Calculated properties

| Compound | Symmetry | Case | Functional | Remark | Result | observed |
|---|---|---|---|---|---|---|
| CdPbSe2 (100) surface | Pmn21, no. 31 | film 6.1 angstroms in thickness | DFT (PBE) | - | calculated band gap 0.76 eV | - |
| As2BaGa2 | P21/c, no. 14 | - | HSE06@PBE | - | calculated band gap 1.77 eV | - |
| cubic tin dioxide | Pa-3, no. 205 | - | DFT (PBE) | - | calculated widest gap near the Fermi level 0.602 eV; calculated gap between filled and empty levels 0.602 eV | SnO2 (P42/mnm): band gap = 3.6 eV (bulk) |
| AlAs3Ga2 (010) surface | Imm2, no. 44 | film 6.1 angstroms in thickness | MACE-MPA-0 (machine-learned potential) | - | surface energy 0.55 J/m2 | - |
| Ca2Ge3H2Zn | Pm, no. 6 | Li_{Ca} center (site 1 of 2), 1 in every 8 substituted | DFT (PBEsol) | doubtful: it includes the strain energy of another functional's geometry | substitution energy 1.85 eV | - |
| As2Se3 | - | neutral Se vacancy (site 1 of 3) in a sheet, 30-atom cell | DFT (PBE) | doubtful | ionization energy 5.31 eV | - |
| β-Si3N4 | P63/m | (0001) surface, 7.3 Å film | DFT (LDA) | doubtful: it includes the strain energy of another functional's geometry | surface energy 3.07 J/m2 | Si3N4 (phase not stated): mean surface energy = 1.8 J/m² (powder, clean, not oxidised) |
| cubic silver oxide (111) surface | Pn-3m, no. 224 | film 5.4 angstroms in thickness | DFT (PBEsol) | - | mean distance to the nearest neighbour 2.051 Å; distance between the film's outermost nuclei 4.184 Å; shortest distance between two atoms 2.024 Å | - |
| Ga5InPSb5 | Pmm2, no. 25 | - | SevenNet-l3i5 (machine-learned potential) | - | formation energy -0.14 eV/atom | - |
| AsCeGaNi2 | I4mm, no. 107 | - | DFT (r2SCAN) | doubtful | density of states within about 0.2 eV of the Fermi level 0.990 states/eV per atom | - |
| S7SeZn8 | P3m1, no. 156 | Li_{Zn} center (site 4 of 8), x_Li = 12.5% | PBEsol+D3(BJ) | doubtful | net spin moment of the cell 0.126 μB; largest spin moment on one atom 0.110 μB | - |
| cubic cadmium fluoride (111) surface | - | film 12.7 angstroms in thickness | PET-MAD-S 1.6 (machine-learned potential) | - | surface energy 0.51 J/m2 | - |
| AlGa2N4Sc | P3m1, no. 156 | Hf_{Sc} center, 1 in every 4 substituted | DFT (PBE) | - | lattice constant a 3.271 Å; lattice constant c 10.59 Å; mean distance from the doped site to its 4 nearest neighbours 2.049 Å; change in volume per atom 0.610 % | - |
| GeNi2Si (010) surface | P21/m, no. 11 | film 6.9 angstroms in thickness | DFT (PBE) | - | density of states within about 0.2 eV of the Fermi level 0.450 states/eV per atom | - |
| HfTiCu2Ge2 | I4mm | (100) surface, 3.7 Å film | DFT (PBEsol) | - | surface energy 2.15 J/m2 | - |
| ZnSiO3 | C2/m | (100) surface, 11.8 Å film | MACE-MPA-0 (machine-learned potential) | - | surface energy 1.46 J/m2 | - |